DFT results

amorphous Ga-Zn-O with Ga:Zn = 1:5, Ga atom (bonded to 4 O; 3.76 Å from the defect) at an O vacancy with one H 2.5 Å away (charge -1; as H on metal; the missing O was bonded to 1 Ga and 3 Zn; the metals nearest to the vacant site are Ga at 1.6 Å, Zn at 1.6 Å, Zn at 1.7 Å, Zn at 2.5 Å and Ga at 3.2 Å)
functional: LAK on r²SCAN geometries
remark: such values missed their lab check; a learned potential made the glass; metals trap two of the electrons, and in HSE06 such forms are almost never as stable as charge +1
⁷¹Ga quadrupole coupling C_Q (eQV_zz/h): -11.8 MHz

amorphous oxide with a metal composition of In:Ga:Zn = 1:3:6, Ga atom (bonded to 4 O at 1.81 to 1.94 Å), undefected host, quenched structure no. 6
functional: HSE06 on r²SCAN geometries
remark: such values missed their lab check; a learned potential made the glass
⁷¹Ga quadrupole coupling C_Q (eQV_zz/h): 19.5 MHz

amorphous In-Ga oxide (In:Ga = 1:2), Ga atom (bonded to 4 O; 3.43 Å from the defect) at an O vacancy holding one H (charge -1; as H on metal; the missing O was bonded to 2 In and 2 Ga; nearest metals In at 1.8 Å, Ga at 2.0 Å, In at 2.1 Å, Ga at 2.5 Å and Ga at 3.7 Å)
functional: LAK on r²SCAN geometries
remark: such values missed their lab check; a learned potential made the glass; metals trap two of the electrons, and in HSE06 such forms are almost never as stable as charge +1
⁷¹Ga quadrupole coupling C_Q (eQV_zz/h): 20.6 MHz

amorphous oxide with a metal composition of In:Ga:Zn = 1:4:1, Ga atom (bonded to 4 O; to 5 O without the defect; 3.21 Å from the defect) at an O vacancy (charge 0; the missing O was bonded to 1 In, 1 Ga and 1 Zn; nearest metals In at 2.3 Å, Zn at 2.3 Å, Ga at 2.6 Å, Ga at 2.6 Å and Zn at 3.2 Å)
functional: HSE06 on r²SCAN geometries
remark: such values missed their lab check; a learned potential made the glass; it may ionize in a larger cell; includes a lasting rearrangement of the glass
⁷¹Ga quadrupole coupling C_Q (eQV_zz/h): -19.6 MHz

amorphous oxide with a metal composition of In:Ga:Zn = 1:1:4, Ga atom (with a share of the trapped electrons; neighbours O at 1.92, 1.93 and 1.94 Å; nearest metal Zn at 2.49 Å; 1.62 Å from the defect) at an O vacancy holding one H (charge -1; as H on metal; the missing O was bonded to 1 Ga and 2 Zn; nearest metals Ga at 1.6 Å, Zn at 1.7 Å, Zn at 2.3 Å, Zn at 3.1 Å and Zn at 3.2 Å)
functional: r2SCAN
remark: such values missed their lab check; a learned potential made the glass; metals trap two of the electrons, and in HSE06 such forms are almost never as stable as charge +1
⁷¹Ga quadrupole coupling C_Q (eQV_zz/h): -23.3 MHz
electric field gradient asymmetry parameter: 0.34

amorphous Ga-Zn-O with Ga:Zn = 5:1, Ga atom (bonded to 5 O; 3.91 Å from the defect) at an O vacancy with one H 2.2 Å away (charge -1; as H on metal; the missing O was bonded to 2 Ga and 1 Zn; the metals nearest to the vacant site are Ga at 1.6 Å, Ga at 1.7 Å, Zn at 2.4 Å, Ga at 3.0 Å and Ga at 3.1 Å)
functional: HSE06 on r²SCAN geometries
remark: such values missed their lab check; a learned potential made the glass; metals trap two of the electrons
⁷¹Ga quadrupole coupling C_Q (eQV_zz/h): -7.1 MHz

amorphous InGaZnO4, Ga atom (bonded to 4 O; 2.96 Å from the defect) at an O vacancy with one H 3.5 Å away (charge -1; as H on metal; the missing O was bonded to 3 In and 1 Ga; the metals nearest to the vacant site are In at 1.6 Å, In at 1.8 Å, In at 2.2 Å, Zn at 3.5 Å and Ga at 3.6 Å)
functional: LAK on r²SCAN geometries
remark: such values missed their lab check; a learned potential made the glass; metals trap two of the electrons, and in HSE06 such forms are almost never as stable as charge +1
⁷¹Ga quadrupole coupling C_Q (eQV_zz/h): 21.2 MHz

amorphous oxide with a metal composition of In:Ga:Zn = 2:1:3, Ga atom (bonded to 4 O at 1.80 to 1.90 Å), undefected host, quenched structure no. 5
functional: HSE06 on r²SCAN geometries
remark: such values missed their lab check; a learned potential made the glass
⁷¹Ga quadrupole coupling C_Q (eQV_zz/h): 19.7 MHz

amorphous oxide with a metal composition of In:Ga:Zn = 3:2:1, Ga atom (bonded to 4 O; 3.42 Å from the defect) at an O vacancy (charge +2; the missing O was bonded to 1 Ga and 3 Zn; nearest metals Zn at 2.4 Å, Zn at 2.5 Å, Zn at 2.6 Å, Ga at 2.7 Å and In at 3.1 Å)
functional: r2SCAN
remark: such values missed their lab check; a learned potential made the glass
⁷¹Ga quadrupole coupling C_Q (eQV_zz/h): 20.7 MHz
electric field gradient asymmetry parameter: 0.31

amorphous Ga-Zn-O with Ga:Zn = 2:1, Ga atom (neighbours O at 1.80, 1.85, 1.88 and 1.93 Å; nearest metal Ga at 2.76 Å; 2.39 Å from the defect) at an O vacancy (charge +2; the missing O was bonded to 2 Ga and 1 Zn; nearest metals Ga at 2.0 Å, Ga at 2.4 Å, Zn at 2.9 Å, Ga at 3.0 Å and Zn at 3.7 Å)
functional: HSE06 on r²SCAN geometries
remark: such values missed their lab check; a learned potential made the glass; includes a lasting rearrangement of the glass
⁷¹Ga quadrupole coupling C_Q (eQV_zz/h): -17.8 MHz
electric field gradient asymmetry parameter: 0.84

amorphous In-Ga-Zn oxide (In:Ga:Zn = 5:1:3), Ga atom (bonded to 4 O; 3.57 Å from the defect) at an O vacancy with one H 2.5 Å away (charge -1; as H on metal; the missing O was bonded to 2 In, 1 Ga and 1 Zn; the metals nearest to the vacant site are In at 1.8 Å, In at 1.9 Å, In at 2.7 Å, In at 3.3 Å and Ga at 3.6 Å)
functional: LAK on r²SCAN geometries
remark: such values missed their lab check; a learned potential made the glass; it may ionize in a larger cell; metals trap two of the electrons, and in HSE06 such forms are almost never as stable as charge +1
⁷¹Ga quadrupole coupling C_Q (eQV_zz/h): 14.0 MHz

Ga₂O₃ with an amorphous structure, Ga atom (bonded to 4 O at 1.79 to 1.88 Å), undefected host, quenched structure no. 8
functional: r2SCAN
remark: such values missed their lab check; a learned potential made the glass; the sign means little, as η is near 1
⁷¹Ga quadrupole coupling C_Q (eQV_zz/h): 12.7 MHz
electric field gradient asymmetry parameter: 0.98